Computed values

monoclinic HfO2 in P21/c, interstitial B, net spin 1 μB at charge -2 and 0 μB at charge -3, in a metastable form at charge -2 by HISS (remark: one charge is never the lowest (negative U); such values missed their lab check) -> relaxation energy (charge -2, from the geometry of charge -3) 0.97 eV, Huang Rhys factor (charge -2, from the geometry of charge -3) 29, effective phonon energy (charge -2, along the -2/-3 configuration coordinate) 27 meV, relaxation energy (charge -3, from the geometry of charge -2) 0.97 eV, Huang Rhys factor (charge -3, from the geometry of charge -2) 27, effective phonon energy (charge -3, along the -2/-3 configuration coordinate) 29 meV